Simulation summary

Calculations on monoclinic RbBr3 (P2/m, #10) with r²SCAN+rVV10 yield a theoretical band gap of 1.37 eV.

With DD-r²SCANH with spin-orbit coupling, we obtain for RhBO3 (R-3c) a theoretical band gap of 3.10 eV.

Calculations on LiCu2P2 (I4/mmm) with r²SCAN yield an electrical resistivity at 300 K of 10.1 micro-ohm cm.

With DD-r²SCANH, we obtain for trigonal Li2TiCl6 (P-31m, #162) a theoretical band gap of 3.88 eV.

With r²SCAN, we obtain for hexagonal TaFeSb (P63mc, #186) a magnetization M of 0.00 μB/atom.

With r²SCAN+rVV10, we obtain for monoclinic CuI3 (Cm, #8) a V/N of 33.7 Å³ per atom.

Calculations on monoclinic VSbO5 (P21/m, #11) with r²SCAN+rVV10 yield a magnetization M of 0.00 μB/atom.

Calculations on monoclinic Li5NiN2 (P2/m, #10) with r²SCAN yield a largest atomic magnetic moment of 0.73 μ_B, a volume magnetization μ0M of 0.00 T, a magnitude of the spin polarization at the Fermi level of 0.0 % and an E(lowest non-FM order) − E(FM) of -14 meV per magnetic atom.

Calculations on rhombohedral RuCd2H6 (R-3, #148) with G0W0 with the Bethe-Salpeter equation (from r²SCAN) yield a G0W0-BSE energy of the first direct exciton of 3.65 eV and a theoretical electron–hole binding energy counted in the optical gap E_opt of 0.36 eV.

Calculations on LiMgSb (Pnma) with r²SCAN yield an ion-clamped dielectric constant of 9.39.

Calculations on hexagonal LiNbTe2 (P63/mmc, #194) with r²SCAN yield a bulk modulus of elasticity of 53 GPa, a shear modulus G of 35 GPa and a modulus of elasticity in tension of 86 GPa.

Calculations on monoclinic Sr(ClO2)2 (C2, #5) with r²SCAN yield a crystal density of 3.24 g cm⁻³ and an E_coh of 3.06 eV atom⁻¹. Experimentally, Sr(ClO2)2 (phase not stated) has a density of 3.23 g/cm³ (298 K).

With r²SCAN, we obtain for Y2CdS4 thiospinel an ε∞ (r2SCAN) of 5.52.

With r²SCAN+rVV10, we obtain for NaZnP (R3m) an enthalpy of formation of -0.47 eV atom⁻¹.

With r²SCAN, we obtain for monoclinic K3CuMo2O8 (C2/c, #15) a magnetization M of 0.00 μB/atom.

With r²SCAN+rVV10, we obtain for Ag2PtBr6 (P-3) a crystal density of 5.92 g cm⁻³, a signed distance to the hull of all other phases (positive above) of 24 meV per atom and an E_coh of 2.76 eV atom⁻¹.